According to CHGNet 0.3.0 (machine-learned potential), B20 AlPt (space group P2$_1$3) has a volume of 14.9 Å³/atom.

According to PBEsol, manganese sulfide (space group P6$_3$/mmc) has a magnetic moment of 0.00 μB/atom.

According to v2-sregTM, ordered Ti$_{0.5}$Zr$_{0.5}$O$_2$ (space group C2/m) (-1.5% strain applied along the [001] axis) has a hole mass (harmonic mean over directions) of 2.833 m_e.

At the PET-OMat-S (machine-learned potential) level, intermetallic Ag$_2$Ni$_5$ (space group I4/mmm) shows a lowest optical phonon at the zone centre (negative if imaginary) of 69.09 cm⁻¹.

At the LDA level, intermetallic MnPd$_4$CuGa$_2$ (space group P4/mmm) shows a magnetic moment of 0.00 μB/atom.

At the MACE-MPA-0 (machine-learned potential) level, NiPdSi (nickel palladium silicide) (space group P4/nmm) shows a lowest optical phonon at the zone centre (negative if imaginary) of 121.8 cm⁻¹.

According to MS1, TiNi4S4 (space group I-42m) has a density of states within about 0.2 eV of the Fermi level of 0.824 states/eV per atom.

At the vdW-DF2 level, intermetallic ZrGaZn$_2$ (space group I4/mmm) shows a density of states within about 0.2 eV of the Fermi level of 0.584 states/eV per atom and a mean Fermi velocity of 5.291 10⁵ m/s.